First-principles data

At the r²SCAN level, PbSrTi2O6 [P4/mmm] (remark: doubtful) shows an electron effective mass of 0.66 m₀.
According to rSCAN, GdScO3 (gadolinium scandate) [P3m1] has an electron effective mass of 1.05 m₀.
At the LAK level, GaIn2P3 [Cm] shows an electron effective mass of 0.14 m₀.
According to GGA-PBE, AlZnScO4 [R3m] (under biaxial strain of +0.75% in the (0001) plane) has an electron effective mass of 0.41 m₀.
At the optB88-vdW level, WTiO5 [Pm] (biaxially strained by +2% in the (001) plane, cell otherwise fixed) shows an electron effective mass of 0.79 m₀.
According to GGA-PBEsol, cesium silver antimony chloride double perovskite [Fm-3m] (under biaxial strain of -1% in the (110) plane) (remark: doubtful) has an electron effective mass of 0.35 m₀.
At the r²SCAN+SOC level, YB3O6 (yttrium metaborate) [Ibam] (under biaxial strain of -1.2% in the (100) plane) shows an electron effective mass of 0.93 m₀.
According to GGA-PBEsol, HfKPBr2 [P-6m2] has an electron effective mass of 1.27 m₀.
According to GGA-PBE, BaSr2Ti3O9 [P-3m1] has an electron effective mass of 0.58 m₀.
According to r²SCAN+D3(BJ), delafossite CuScO2 [R-3m] (shear strain of +2.25% between the [11-20] and [1-100] directions) (remark: doubtful) has an electron effective mass of 0.67 m₀.
According to GGA-PBEsol, TiSiO4 (titanium orthosilicate) [I41md] has an electron effective mass of 1.87 m₀.
According to revPBE, a sheet of PbSe (-0.5% uniaxial strain in its plane, at right angles to a shortest lattice vector) has an electron effective mass of 0.12 m₀.
At the r²SCAN level, Mg4SnSiO8 [P3m1] shows an electron effective mass of 0.45 m₀.
According to GGA-PBEsol, AlInCu2O4 [Imm2] (under biaxial strain of -1% in the (100) plane) has an electron effective mass of 0.57 m₀.
According to GGA-PBEsol, YInSc2N4 [P2/m] has an electron effective mass of 0.27 m₀.
According to GGA-PBEsol, wurtzite cadmium sulfide [P63mc] has an electron effective mass of 0.12 m₀. Experimentally, CdS (P63mc) has an electron mass of 0.21 m_e (average weighted mass).